gas-phase dissociative ionization e⁻ + Sb(SMe)3 → Sb(SMe)2⁺ + SMe + 2 e⁻; CCSD(T)//ωB97X-D3(BJ) (remark: not checked against measurements); reaction threshold energy from thermochemistry at 0 K 9.25 eV